A neutral In vacancy (next to 4 N) in In4N2PAs (P3m1) (32-atom cell) was studied in r2SCAN, where its average nearest-neighbor outward relaxation at the defect site equals 0.162 Å and its largest host-atom relaxation distance equals 0.432 Å. Within r2SCAN, a neutral Ni vacancy (site 2 of 3) in PdNi3N (C2/m) (30-atom cell) is found to have an average nearest-neighbor outward relaxation at the defect site of 0.095 Å and a largest host-atom relaxation distance of 0.140 Å. A neutral Hf vacancy in trigonal CHfSbZr (P-3m1) (supercell of 32 atoms) was studied in r2SCAN, where its average nearest-neighbor outward relaxation at the defect site equals 0.131 Å and its largest host-atom relaxation distance equals 0.131 Å. Within r2SCAN, a neutral Zn vacancy (site 2 of 2) in tetragonal HfMgRh4Zn2 (P4/mmm) (supercell of 32 atoms) is found to have an average nearest-neighbor outward relaxation at the defect site of 0.008 Å and a largest host-atom relaxation distance of 0.034 Å.